DFT results

GGA-PBEsol run on NaCaLaF6 in P3 (remark: without LO-TO splitting) finished: top optical phonon = 402 cm-1
TASK run on Y2LuFeO in P4/mmm, at 15 GPa finished: density of states within about 0.2 eV of the Fermi level = 0.842 states/eV per atom, spin polarisation near the Fermi level = -21.86 %, largest spin moment on one atom = 3.235 μB
r²SCAN run on HfTaPdSi2 in Cm, #8 finished: density of states within about 0.4 eV of the Fermi level = 0.317 states/eV per atom, highest zone-centre vibration of the computed cell = 495.2 cm⁻¹, energy of mixing from Hf2PdSi2 and Ta2PdSi2 in the Immm structure = -14.78 meV/atom
BEEF-vdW run on cubic Laves phase NbCr2 finished: density of states within about 0.2 eV of the Fermi level = 1.202 states/eV per atom
PET-OMat-S (machine-learned potential) run on SrSn3Se4 in Cmmm, #65 finished: shear modulus (Hill average) = 23.10 GPa, Young's modulus (Hill average) = 59.09 GPa, Poisson's ratio (Hill average) = 0.279, longitudinal speed of sound in a polycrystal = 3.723 km/s, transverse speed of sound in a polycrystal = 2.062 km/s, elastic Debye temperature = 222.5 K
r²SCAN run on RbTlPb2Cl6 in R3, #146 finished: lowest optical phonon at the zone centre (negative if imaginary) = 38.36 cm⁻¹
HSE run on Pd2In3 in P-3m1, #164, uniaxial strain ε = +1.2% along [0001] finished: lowest optical phonon at the zone centre (negative if imaginary) = 88.40 cm⁻¹
MACE-MPA-0 (machine-learned potential) run on Fe4Ag5 in I4/mmm, #139 finished: elastic constant C44 = 56.20 GPa, Poisson's ratio (Hill average) = 0.356, longitudinal speed of sound in a polycrystal = 3.829 km/s, transverse speed of sound in a polycrystal = 1.812 km/s, elastic Debye temperature = 242.8 K